DFT results

- Al7Ta8 (space group P42/mnm): DFT (r2SCAN) smallest tantalum–tantalum separation d_min 2.62 Å, smallest aluminum–aluminum separation d_min 2.69 Å, shortest Ta–Al distance 2.72 Å
- AsBi2Sc4Te (space group P2/m): r2SCAN+rVV10 ε″ (interband, 0.5 eV) 6.5, ε″ (interband, 0.75 eV) 9.7, ε″ (interband, 1 eV) 11, ε″ (interband, 1.25 eV) 12, ε″ (interband, 1.5 eV) 12, ε″ (interband, 2 eV) 11
- Co5Mn (space group Cmmm): DFT (r2SCAN) ε″ (interband, 3 eV) 17, ε″ (interband, 5 eV) 5.4
- CoEr6Te2 (space group Amm2): r2SCAN+rVV10 modulus of hydrostatic compression 63.0 GPa